Compound; Space group; Functional; Net magnetic moment [μB/atom]
SiCO4; P2/c; r2SCAN+rVV10; 0.0
Na2MnP5O15; P21/m; r2SCAN+U; 0.0